Calculated properties

Formula	Space group	System	Theory	Remark	VBM depth below vacuum [eV]
hexagonal Sc2OSSe	P63mc, hexagonal	(11-20)-oriented surface, 7.1 Å film	DFT (PBEsol)	-	5.06
2H-aluminum phosphide	-	(10-10)-oriented surface, 13.4 Å film	LAK	-	6.10
monoclinic TlGa3Ge4Te4	Cm, monoclinic	2D sheet, 2 layers	PBE0+D3(BJ)	doubtful: the step to a band edge, which was taken from another method's bands, may not hold here	4.95
ScSnSe2I	I-4m2	(100) surface, 6.8 Å film	DFT (PBE)	-	5.32